First-principles data

Crystal  Space group  experimental value  Method  Remark  Formation energy per atom [eV/atom]
orthorhombic Pd4Pt3Fe4Mn  Pmmm  -  r²SCAN  not the ground state  -0.3
trigonal W3S4Se2  P3m1  -  RPA@r2SCAN  -  -0.8
rhombohedral MoZr3C4  R-3m  -  vdW-DF-cx  doubtful: it includes the strain energy of another functional's geometry  -0.7
tetragonal CrNbN  P4/nmm  -  BEEF-vdW  -  -0.7
Fe5Co2Ni  P42/mmc  -  PBEsol  -  0.0
tetragonal Mo2CrSiN2  P4mm  -  WC  doubtful: it includes the strain energy of another functional's geometry  -0.3
monoclinic Al5Ag3IrRu  Cm  -  SevenNet-0 (machine-learned potential)  -  -0.4
tetragonal FeLaCN  P4/nmm  -  PBEsol  -  -0.7
monoclinic GaPt2Si  P21/m  -  r²SCAN  -  -0.8
tetragonal FeCuBa2O3S  P4/nmm  -  PBEsol  -  -1.8
orthorhombic Au5Ag3Ti4  Imm2  -  TPSS  doubtful: it includes the strain energy of another functional's geometry  -0.2
tetragonal Ga3Co4Cr  P4/mmm  -  HSE06  doubtful: it includes the strain energy of another functional's geometry  0.0
Cu4Sn  R-3m  -  RPA@r2SCAN  doubtful: it includes the strain energy of another functional's geometry  0.3
monoclinic Co3ZrGe4  Pm  -  MACE-MPA-0 (machine-learned potential)  -  -0.2
AgSb2S4  R-3m  -  MACE-MPA-0 (machine-learned potential)  doubtful: it includes the strain energy of another functional's geometry  -0.1
monoclinic Sc2Sb2S3Te3  P2/m  -  r2SCAN+D3(BJ)  -  -1.0
trigonal MnMgH6  P312  -  RPA@r2SCAN  not the ground state; doubtful: it includes the strain energy of another functional's geometry  0.2
rhombohedral InBiTe3  R3m  -  SCAN+rVV10  -  -0.2
CdGeP2  Amm2  CdGeP2 (I-42d): formation enthalpy -0.252 eV/atom  r²SCAN  doubtful: it includes the strain energy of another functional's geometry  0.0
La2AgAuIn4  Amm2  -  HSE06  -  -0.6
monoclinic Cu7Au3  C2/m  -  PET-OMAD-S (machine-learned potential)  -  0.0
orthorhombic Pt2NbW  Cmmm  -  rSCAN  -  -0.4
tetragonal TcAg2FCl5  I4mm  -  WC  doubtful: it includes the strain energy of another functional's geometry  -0.7
rhombohedral Ta2Pb2BaO8  R3m  -  RPA@r2SCAN  -  -2.5
monoclinic Zn4SbP3Cl4  Cm  -  PET-OMAD-S+D3(BJ) (machine-learned potential)  -  -0.6
Zr4N4BrClI2  Ama2  -  SOGGA  doubtful: it includes the strain energy of another functional's geometry  -1.7
Sr2SnH8  C2/m  -  revTPSS  -  -0.2
rhombohedral ZrLaP2  R-3m  -  r²SCAN  -  -1.7
Cs2K3AuO2Te  P-4m2  -  r²SCAN  -  -1.2
tetragonal ZnRu3Ta8  P4/mmm  -  BEEF-vdW  -  -0.2
BaLa5O8  I-4  -  LDA  doubtful: it includes the strain energy of another functional's geometry  -3.5
Ni7Cd  Fm-3m  -  TM  -  0.1